First-principles data

- Mn₂CoGe [P4/mmm, tetragonal]: r2SCAN magnitude of e²qQ/h at the Co site 22.6 MHz, highest-frequency Co NQR line 4.84 MHz, V_zz(Ge) 0.31 ×10²¹ V/m², EFG asymmetry parameter η at the Ge site 0.00, magnitude of e²qQ/h at the Ge site 1.47 MHz, highest-frequency Ge NQR line 0.245 MHz
- Mn₂Pd₅Pt₂ [P-1, triclinic]: r2SCAN V_zz(Mn) -0.46 ×10²¹ V/m², EFG asymmetry parameter η at the Mn site 1, magnitude of e²qQ/h at the Mn site 3.69 MHz, highest-frequency Mn NQR line 0.976 MHz
- LaHfNbO₆ [P-31c, trigonal]: r2SCAN V_zz(O) 0.92 ×10²¹ V/m², EFG asymmetry parameter η at the O site 0.28, magnitude of e²qQ/h at the O site 0.567 MHz, highest-frequency O NQR line 0.168 MHz
- LiAc2CoO6 [I4/mmm]: r2SCAN+U mean Bader effective charge Q_B of Li 0.90 e, mean Bader effective charge Q_B of Co 1.77 e, mean Bader effective charge Q_B of Ac 2.30 e, mean Bader effective charge Q_B of O -1.21 e
- Cs₃PdAu₂Br₉ [P-3m1, trigonal]: r2SCAN+rVV10 CIE L* 45, colour parameter a* 25, b* 4, CIELAB chroma C* 25
- Y8As3PS3 [R-3m]: r2SCAN phosphorus 3p band centre (filled states only, Fermi level at zero) -3.37 eV, number of electrons in occupied 3p states per S atom 4.7, sulfur 3p band centre (filled states only, Fermi level at zero) -5.20 eV
- C₈H₇NO₄S [P-1, triclinic]: HSE06 theoretical E_gap 2.66 eV
- MgIn₂F₈ [C2/m, monoclinic]: r2SCAN elastic constant C11 240 GPa, elastic constant C12 48.8 GPa, elastic constant C13 78.9 GPa, elastic constant C22 202 GPa, elastic constant C23 36.7 GPa, elastic constant C33 78.0 GPa
- Cu2AuIn4 [R-3m]: r2SCAN ε″ (interband, 3 eV) 5.8, ε″ (interband, 5 eV) 4.2
- SrPd₂AuGe [P4/nmm, tetragonal]: r2SCAN magnitude of e²qQ/h at the Pd site 42.3 MHz, highest-frequency Pd NQR line 11.8 MHz, V_zz(Ge) 2.84 ×10²¹ V/m², EFG asymmetry parameter η at the Ge site 0.00, magnitude of e²qQ/h at the Ge site 13.5 MHz, highest-frequency Ge NQR line 2.24 MHz
- SrIn₂NpCl₈ [P2/m, monoclinic]: r2SCAN+rVV10 ρλ product along the least favorable axis 153 ×10⁻¹⁶ Ω m², spin polarisation of the current 81 %
- Ca₂FeAl₂Si₃O₁₂(OH) [P2₁/m, monoclinic]: r2SCAN+U elastic constant C44 49.5 GPa, elastic constant C55 56.6 GPa, elastic constant C66 73.5 GPa, elastic constant C15 -6.6 GPa, elastic constant C25 13.0 GPa, elastic constant C35 3.1 GPa
- Hf₂Ti₂C₃ [C2/m, monoclinic]: r2SCAN elastic constant C11 368 GPa, elastic constant C12 102 GPa, elastic constant C13 95.1 GPa, elastic constant C22 441 GPa, elastic constant C23 86.7 GPa, elastic constant C33 385 GPa
- Tl₃Y₃TiS₈ [R-3m, rhombohedral]: r2SCAN+rVV10 theoretical E_gap 0.56 eV
- Hf₆Co₅ [Immm, orthorhombic]: r2SCAN ħω_p 3.34 eV, square root of the mean-square Fermi velocity 3.82 ×10⁵ m/s, ρ_0 × λ 18.4 ×10⁻¹⁶ Ω m², lowest plasma frequency ω_p 2.74 eV, largest intraband plasma frequency 3.78 eV, ρλ product along the best axis 14.6 ×10⁻¹⁶ Ω m²
- YAu₂ZnGa₂ [P-3m1, trigonal]: r2SCAN number of electrons in occupied 4d states per Y atom 2.2, yttrium 4d band centre (filled states only, Fermi level at zero) -2.57 eV, number of electrons in occupied 5d states per Au atom 9.6, gold 5d band centre (filled states only, Fermi level at zero) -5.40 eV, number of electrons in occupied 3d states per Zn atom 10, zinc 3d band centre (filled states only, Fermi level at zero) -7.79 eV